Calculated properties

[MoO2(C9H6NO)(OH)(H2O)] in water (distorted octahedral, singlet, ligand bound by 1 phenolic O and 1 ring N; ligand, in any protonation state: 8-hydroxyquinolinate) was studied in B3LYP-D4/C-PCM with no outer waters, where its bond length from Mo to the ligand's phenolic O equals 2.001 Å, its r(Mo–N_ring) equals 2.327 Å, its shortest bond length from Mo to oxo equals 1.704 Å, its longest bond length from Mo to oxo equals 1.716 Å, its molybdenum–hydroxide bond length equals 1.915 Å and its Mo–Ow bond distance equals 2.421 Å.